Task: estimate the HSE06 ΔSCF on r2SCAN geometries result for an O atom (neighbours In at 2.10 Å (which has 4 O), In at 2.17 Å (4 O), In at 2.18 Å (6 O), In at 2.25 Å (7 O); 2.7 Å from the defect) at an O vacancy (charge 0; the missing O was bonded to 4 In; nearest metals In at 1.7 Å, In at 2.2 Å, In at 2.4 Å, In at 2.8 Å and In at 3.3 Å) in amorphous indium-gallium oxide (3:1 In:Ga) (remark: not checked against measurements; a learned potential made the glass; it may ionize in a larger cell).
Answer: O 1s binding energy relative to the average for oxygen in the defect-free film 0.16 eV

Q: What does r2SCAN ΔSCF on HSE06 geometries give for an O atom (bonded to 2 Si at 1.62 to 1.64 Å with an angle of 128°; 4.0 Å from the defect's centre; 1.4 Å into the amorphous SiO2 from the interface at the N face (000-1) of GaN) at an O vacancy (charge +2; 1.3 Å into the amorphous SiO2 from the interface at the N face (000-1) of GaN) in a stack of GaN capped with SiO2 on its polar surfaces (remark: atoms' shifts narrowly missed their lab check; one small model of the interface; includes a wider rearrangement of the stack)?
A: The ΔBE(O 1s) vs. the interior mean of defect-free amorphous SiO2 is 0.79 eV.

Q: What does HSE06 ΔSCF give for an O atom (bonded to 1 Zn at 2.01 Å and 3 In at 2.15 to 2.27 Å; 1.5 Å from the defect's centre; 3.4 Å into the amorphous In3GaZn2O8 from the interface) at an O vacancy (charge 0; 4.0 Å into the amorphous In3GaZn2O8 from the interface) in a stack of amorphous HfO2 film on amorphous In3GaZn2O8 (remark: atoms' shifts narrowly missed their lab check; one small model of the interface; includes a wider rearrangement of the stack; atoms move off their sites; the defect has rebonded away from its first site)?
A: The O 1s chemical shift relative to the same atom in the absence of the defect is 0.64 eV.

Q: What does PBEsol ΔSCF on r2SCAN+rVV10 geometries give for an O atom (bonded to 2 H, and to Ga of the surface) of intact adsorbed H2O on pristine In0.5Ga0.5As(110) (areal coverage of 0.69 per square nanometer) (remark: not checked against measurements; the alloy is an ordered stand-in)?
A: The XPS chemical shift of O 1s vs. O bonded to 2 H in H2O(g) is -1.58 eV.

Q: What does PBEsol ΔSCF on HSE06 geometries give for an O atom (bonded to 2 Si at 1.60 Å with an angle of 164°; 5.5 Å from the defect's centre; 3.6 Å into the amorphous SiO2 from the interface) at interstitial H (charge +1; 4.8 Å into the amorphous SiO2 from the interface) in a stack of SiO2 on Si0.75Ge0.25(001) biaxially strained to the Si lattice constant (remark: atoms' shifts narrowly missed their lab check; one small model of the interface; the alloy is an ordered stand-in)?
A: The O 1s chemical shift relative to the same atom in the absence of the defect is 0.48 eV, the initial-state contribution to the O 1s core-level shift relative to the same atom without the defect is 0.47 eV and the core-hole screening contribution to the O 1s shift with respect to the same atom in the absence of the defect is 0.01 eV.

Q: What does HSE06 ΔSCF on r2SCAN geometries give for an O atom (of a hydroxyl; neighbours In at 2.15 Å (which has 5 O), Zn at 2.30 Å (5 O), In at 2.42 Å (5 O); H at 0.974 Å; 0.97 Å from the defect) at interstitial H (charge +1; as a hydroxyl; nearest metals Zn at 2.6 Å, In at 2.6 Å, In at 2.7 Å, Zn at 2.9 Å and Ga at 3.2 Å) in a-InGaZnO4 (cooling rate 270 K/ps) (remark: a learned potential made the glass; includes a lasting rearrangement of the glass; without the cell's charged background, about 0.2 eV higher per unit of positive charge)?
A: The O 1s binding energy relative to the average for oxygen in the defect-free film is 1.19 eV.

Q: What does PBEsol ΔSCF on HSE06+D3(BJ) geometries give for an O atom (bonded to 2 Hf at 1.95 to 1.99 Å with an angle of 108°; 4.0 Å from the defect's centre; 0.8 Å into the amorphous HfO2 from the interface) at a Se vacancy with added 2 H (charge -1; spin moment 1 μB; 2.0 Å into the monolayer WSe2 from the interface) in a stack of amorphous HfO2 film on a monolayer of WSe2 (remark: atoms' shifts narrowly missed their lab check; one small model of the interface; the mean of any spin-split line)?
A: The O 1s chemical shift relative to the same atom in the absence of the defect is 0.09 eV.

Task: estimate the HSE06 ΔSCF result for an O atom (bonded to 4 Al at 1.89 to 2.13 Å; 2.6 Å from the defect's centre; 1.9 Å into the amorphous Al2O3 from the interface) at an O vacancy (charge 0; 1.9 Å into the amorphous Al2O3 from the interface) in a stack of amorphous Al2O3 on amorphous InGa3Zn2O8 (remark: atoms' shifts narrowly missed their lab check; one small model of the interface).
Answer: ΔBE(O 1s) vs. the interior mean of defect-free amorphous Al2O3 0.48 eV

Task: estimate the HSE06 ΔSCF on r2SCAN geometries result for an O atom (neighbours Zn at 1.95 Å (which has 4 O), Zn at 1.96 Å (4 O), Zn at 2.00 Å (4 O), Ga at 2.11 Å (5 O)) in amorphous gallium-zinc oxide (1:5 Ga:Zn) (no defects, quench #3) (remark: not checked against measurements; a learned potential made the glass).
Answer: O 1s binding energy relative to the average for oxygen in the defect-free film 0.16 eV

Task: estimate the LAK ΔSCF on r2SCAN geometries result for an O atom (neighbours Ga at 1.88 Å (which has 4 O), Ga at 1.91 Å (4 O), Zn at 1.93 Å (3 O); 2.98 Å from the defect) at an O vacancy (charge +2; the missing O was bonded to 2 Ga and 1 Zn; nearest metals Zn at 2.6 Å, Zn at 3.0 Å, Ga at 3.1 Å, Ga at 3.2 Å and Ga at 3.6 Å) in amorphous gallium-zinc oxide (2:1 Ga:Zn) (remark: not checked against measurements; a learned potential made the glass; without the cell's charged background, about 0.2 eV higher per unit of positive charge).
Answer: O 1s binding energy relative to the average for oxygen in the defect-free film 0.87 eV

Q: What does r2SCAN ΔSCF give for In on Ga's site next to O on N's site in wurtzite GaN [P63mc] (charge +1, atom: O with 3 Ga at 2.00 to 2.02 Å and 1 In at 2.17 Å, part of the defect) (remark: such values missed their lab check)?
A: The O 1s binding energy minus that of oxygen substituting for nitrogen in charge state +1 is -0.08 eV, the initial-state component of the O 1s XPS chemical shift, referenced to oxygen substituting for nitrogen in the +1 charge state is -0.09 eV and the O 1s XPS shift due to final-state effects (referenced to oxygen substituting for nitrogen in the +1 charge state) is 0.01 eV.

Q: What does LAK ΔSCF on r2SCAN geometries give for an O atom (bonded to 1 Al at 1.78 Å and 2 Hf at 2.03 to 2.15 Å; bonded to the added Al; 1.7 Å into the amorphous HfO2 from the electrode's outer plane) at Al on Ta's site (in the electrode's outer plane) in a stack of TaN(001)/a-HfO2/TaN(001) MIM structure with 4.8 added oxygen atoms per nm² (remark: atoms' shifts narrowly missed their lab check; one small model of the interface; the stack has a lower, rebuilt form; the shift's zero is unsure by a few tenths of an eV)?
A: The ΔBE(O 1s) vs. the defect-free a-HfO2 average at 3–5.5 Å from the metal is 0.05 eV.